First-principles data

Sn7PbO12 in P1, No. 1 by r2SCAN meta-GGA -> formation energy per atom -1.43 eV atom⁻¹
ZrSiO4 in I-4m2 by RPA@r2SCAN -> formation energy per atom -3.06 eV atom⁻¹ [experiment: ZrSiO4 (phase not stated): formation enthalpy -484 kcal/mol, or -3.5 eV/atom (298 K)]